According to transition-state theory on r²SCAN+rVV10, the reaction [C4H9S]* + Mo(cht)(CO)3 → [C4H9S]Mo(cht)(CO)2* + CO (Mo(cht)(CO)3 = tricarbonyl(cycloheptatriene)molybdenum) at a full inhibitor layer of butanethiol (bound by BuSH → C4H9S* + ½ H2; 6.1 per nm²) on bare (110) face of tungsten (1.48 nm² cell, gas at 10 Pa) (remark: not checked against measurements; from a constrained structure, not a true saddle; its electronic state is in doubt; with estimated vibrations) has a log₁₀ of the Arrhenius prefactor for the surface reaction starting from the adsorbed state, in s⁻¹, at 250 °C of 9.4 and a log10 of the rate constant from the adsorbed state in s⁻¹ at 250 °C of -64.0. According to transition-state theory on r²SCAN+rVV10, the reaction Ru(tmm)(CO)3 → Ru(tmm)(CO)2* + CO* (Ru(tmm)(CO)3 = tricarbonyl(trimethylenemethane)ruthenium) at a full inhibitor layer of hexanethiol (bound by HexSH → C6H13S* + ½ H2; 6.1 per nm²), less one molecule per cell, on bare (111) face of copper (1.48 nm² cell, gas at 10 Pa) (remark: not checked against measurements; an unconfirmed saddle; the inhibitors move aside, over an unknown barrier; with estimated vibrations) has a log₁₀ of the Arrhenius prefactor for the surface reaction starting from the adsorbed state, in s⁻¹, at 250 °C of 12.6 and a log10 of the rate constant from the adsorbed state in s⁻¹ at 250 °C of -11.4.